According to PBEsol on rescaled r2SCAN geometries, a free-standing 0.45 nm diameter [001] nanowire of TiAl (P4/mmm) (indices of the four-atom cell, 4 atoms per repeat, as Al2Ti2) (remark: not checked against measurements) has an excess energy with respect to bulk at 0 K of 1.907 eV atom⁻¹ and a surface excess energy based on nominal area at 0 K of 2.16 J/m^2.

At the HSE06 on r2SCAN+rVV10 geometries level, an isolated ZnO(0001) slab of 2 cation planes built from the P6_3mc wurtzite phase (2×2 cell, with 1 × (O²⁻ added on the positive face and O²⁻ taken off on the negative face) per 36 Å² cell, faces named by its polarization as cut) (remark: not checked against measurements; the film left that phase as it relaxed, and what it became depends on the search; the phase may yet survive in DFT; rough, as the bare film leaves this phase) shows a (E − E_bare)/N for N charge pairs placed on the film's surfaces of -0.060 eV.

According to r2SCAN+rVV10, Si2Cl6 adsorbed on β-Si3N4(0001) with 6.0 NH2 and 6.0 NH per nm² (coverage 0.67 per nm², intact) (remark: not checked against measurements) has an Ead (negative values indicate attraction to the surface) of -0.78 eV.

According to RPBE-D3//r2SCAN+rVV10, GaMe adsorbed on α-cristobalite SiO2(101) with 4.9 single silanols per nm² (non-dissociative adsorption, θ = 0.61 nm⁻²) (remark: the same calculation in r2SCAN+rVV10 missed its lab check; at best metastable, as a reacted form is lower in r2SCAN+rVV10) has an Ead (negative values indicate attraction to the surface) of -0.53 eV.

At the r2SCAN level, an In atom (neighbours O at 2.09, 2.09, 2.11, 2.14 and 2.17 Å; nearest metal In at 3.14 Å; 2.36 Å from the defect) at an O vacancy (charge +1; the missing O was bonded to 3 In and 2 Zn; nearest metals In at 2.4 Å, Zn at 2.4 Å, In at 2.5 Å, Zn at 2.5 Å and In at 2.6 Å) in amorphous In-Ga-Zn oxide (In:Ga:Zn = 4:1:1) (remark: not checked against measurements; a learned potential made the glass; it may ionize in a larger cell; this method's Ga and In couplings were 30 to 70% too small in two measured radicals; the isotropic part lacks core polarization; this form is never the stable one in HSE06) shows an isotropic hyperfine interaction with the indium-115 nucleus of 89.4 MHz, a ¹¹⁵In hyperfine interaction along the principal axis of weakest coupling of 86.1 MHz, a ¹¹⁵In hyperfine coupling tensor principal component (intermediate in magnitude) of 86.4 MHz and a strongest principal hyperfine coupling to the indium-115 nucleus of 95.8 MHz.

At the rev-vdW-DF2//r2SCAN+rVV10 level, the etch step (*Si)SiF3 → *SiF + SiF2(g) (SiF2 leaving; once the site has reacted with 2 F2) on F-terminated Si(110) (one F per surface Si atom) (periodic slab with a lateral area of 1.25 nm²) (remark: r2SCAN+rVV10 missed its lab check on barriers; may include the relief of strain in an etched pit) shows an activation energy of the reverse reaction starting from the adsorbed products of 0.69 eV.

At the B2GP-PLYP-D3(BJ)//ωB97X-D3(BJ) level, the gas-phase DEA reaction MoCl5(NH2) + e⁻ → MoCl4(NH2) + Cl⁻ (remark: not checked against measurements) shows a thermodynamic energy threshold E_thr at 0 K of -2.05 eV.

At the transition-state theory on HSE06-D3(BJ)//r2SCAN+rVV10 level, butanethiol adsorbed on adsorbate-free amorphous HfO2 (lateral cell area: 1.19 nm²) (remark: not checked against measurements; one patch of a glass that a learned potential made) shows a kB T² d ln k_des/dT for molecular desorption at 250 °C of 1.72 eV, a decadic logarithm of the molecular desorption rate constant in s⁻¹ at 150 °C of -2.3, a decadic logarithm of the molecular desorption rate constant in s⁻¹ at 250 °C of 1.7, a decadic logarithm of the molecular desorption rate constant in s⁻¹ at 350 °C of 4.3 and a decadic logarithm of the molecular desorption rate constant in s⁻¹ at 450 °C of 6.2.

According to HSE06, O vacancy with 2 added H atoms near the amorphous Al2O3/amorphous InGaZnO4 interface (depth in a-InGaZnO4 = 1.6 Å, relative to interface 2) (remark: one site in one model; one charge is only metastable; the passivant doesn't stay bonded at the defect; this method missed its lab check) has a +2/+1 CTL referenced to the VBM of amorphous InGaZnO4 of 4.58 eV.

According to transition-state theory on r2SCAN+rVV10, the reaction Hf(NMe2)4 → Hf(NMe2)3* + NMe2* (Hf(NMe2)4 = tetrakis(dimethylamido)hafnium) at a full inhibitor layer of aniline (bound by aniline + OH* → C6H6N* + H2O; 4.2 per nm²) on Cu native-oxide surrogate, Cu2O(100) with 5.6 bridging OH per square nanometer (surface cell area 1.43 nm², p = 10 Pa) (remark: not checked against measurements; from a constrained structure, not a true saddle; the final products' energy is unknown; with estimated vibrations) has a log10 of the site-normalized net reaction rate in s⁻¹ at 150 °C, with competing channels neglected of -57.2, a log10 of the site-normalized net reaction rate in s⁻¹ at 250 °C, with competing channels neglected of -47.3 and a log10 of the site-normalized net reaction rate in s⁻¹ at 350 °C, with competing channels neglected of -40.6.

At the LAK ΔSCF on r2SCAN geometries level, the O atom (of those within 4 Å) whose 1s level changes most at an O vacancy holding one H (charge +1) in amorphous In-Ga-Zn oxide (In:Ga:Zn = 5:1:3) (remark: not checked against measurements; a learned potential made the glass; some sites aren't minima in HSE06; some sites include a lasting rearrangement of the glass) shows a 1-sigma scatter of the oxygen 1s core-electron binding energy shift (ΔCEBE) across 12 sites of 0.38 eV.

At the r2SCAN-D4//ωB97X-D3(BJ) level, gaseous Ru(MeCp)2 (name: bis(methylcyclopentadienyl)ruthenium) (remark: not checked against measurements) shows a first adiabatic ionization energy of 6.85 eV.

According to r2SCAN+rVV10, the reaction RuCp2 → C10H9Ru* + H* (by C-H scission; RuCp2 = bis(cyclopentadienyl)ruthenium) on bare Ru(0001) (1.01 nm² cell) has a Bader charge of the reacting Ru atom at the transition state of 0.09 e, a Bader charge of the reacting C atom at the transition state of -0.27 e and a Bader charge of the reacting H atom at the transition state of -0.04 e.

At the RPBE//rev-vdW-DF2 level, the reaction CoCl* → Co* + Cl* on Si-terminated CoSi2(111) precovered with 2.7 Co per nm² (simulation cell of 1.12 nm² in the surface plane) (remark: this method puts whole depositions too far uphill; the program warned about an electronic state) shows a reaction energy E_rxn, non-interacting separate adsorbates of 0.02 eV.

According to r2SCAN-D4//ωB97X-D3(BJ), the gas-phase electron-impact dissociative ionization e + MnH(CO)4 → MnH(CO)3⁺ + CO + 2e (remark: not checked against measurements; a ground state's spin is unsure) has a thermodynamic energy threshold E_thr at 0 K of 10.01 eV.

At the PBEsol level, a (100) superlattice of rutile TiO2 and SnO2 (1 and 3 cation planes in turn, stress-free, space group P2, the ideal rutile cell's axes) (remark: not checked against measurements; undoped rutile TiO2 comes out much too soft) shows a polar displacement parallel to a averaged over titanium sites of 0.000 angstrom, an average polar shift of Ti in the b direction of 0.000 angstrom, a mean Ti polar displacement ⟨uc⟩ of 0.202 angstrom and an ionic polarization calculated from formal charges of 9.4 μC cm⁻².